Simulation summary

* C14H11DyN2O11 [P-1]: r²SCAN+rVV10 N 2p electron count per atom (filled states) 3.5, mean energy of the filled nitrogen 2p states measured from the valence band edge -3.72 eV, H 1s electron count per atom (filled states) 0.5, mean energy of the filled hydrogen 1s states measured from the valence band edge -6.12 eV, Dy 5d electron count per atom (filled states) 1.2, mean energy of the filled dysprosium 5d states measured from the valence band edge -3.23 eV
* Ru5TaHf2Si2 [P4/mbm]: r²SCAN ⟨ε2^inter⟩ (800–2500 nm) 11
* C10H6N2O6Re2 [P2_1/m]: r²SCAN+rVV10 distance between the nearest carbon and hydrogen atoms 1.08 Å, distance between the nearest carbon and oxygen atoms 1.15 Å, distance between the nearest carbon and nitrogen atoms 1.33 Å, distance between the nearest rhenium and hydrogen atoms 1.86 Å
* CsRbSeO3 [P-3m1]: r²SCAN shifted to the HSE06 gap n(0) 1.67, ion-clamped dielectric constant 2.79, refractive index at a wavelength of 589 nm 1.69, birefringence in the long-wavelength limit 0.082, birefringence at 589 nm 0.088, V-number 42
* Fr6I5Cl [C2/m]: r²SCAN+rVV10 energy above the convex hull 64 meV per atom, crystal density 4.89 g/cc, formation energy with SOC -1.759 eV atom⁻¹
* IrAg2F6 [P4_2/mnm]: r²SCAN Curie–Weiss θ -2.1 K
* ZnAu2Cu5 [I4/mmm]: r²SCAN mean Bader atomic volume of copper 11.5 Å^3, mean Bader atomic volume of gold 18.2 Å^3, mean Bader atomic volume of zinc 11.7 Å^3
* La5NiGe2 [Pbam]: r²SCAN ΔEf -0.7 eV atom⁻¹
* Sr3Al2Se6O18 [R-3c]: r²SCAN valence-band separation Ev1 − Ev2 0.00 eV
* C14H24Cu2O18 [P-1]: r²SCAN+rVV10 magnetic moment per atom 0.0 Bohr magnetons per atom
* KPO2NH [R-3]: r²SCAN elastic tensor component C15 1.1 GPa
* BiRbP2S6 [P2_1]: r²SCAN+rVV10 shifted to the HSE06 gap photon energy hν at the 1 per micron onset of direct absorption 3.30 eV, theoretical offset of the absorption onset above the band gap 0.12 eV, photon energy hν at the 10 per micron onset of direct absorption 3.43 eV, α at 589 nm (direct transitions only) 0.00 per μm, ideal solar cell efficiency η (thickness L = 0.5 μm, direct absorption) 2.2 %
* Pt2Rh2La5 [Cmce]: r²SCAN spectral extent of optical hyperbolicity 0.00 eV, ⟨ε2^inter⟩ (800–2500 nm) 49
* ZnPd3Y2Si4 [P-4m2]: r²SCAN 450 nm reflectance 45 %, 550 nm reflectance 44 %, 633 nm reflectance 45 %, 650 nm reflectance 46 %
* Ca5P3O12 [P6_3/m]: r²SCAN ħω_p (intraband, unscreened) 1.13 eV, minimum unscreened plasma energy over polarizations 0.14 eV, lowest volume plasmon energy Ep 1.15 eV, interband absorption edge 7.70 eV, transparency bandwidth above the plasmon resonance 6.55 eV, solar-weighted absorptance of an optically thick sample 87 %
* In2BaTe4 [I422]: r²SCAN+rVV10 shifted to the HSE06 gap n⊥c (λ = 589 nm) 3.05, RI at 589 nm (along c) 3.47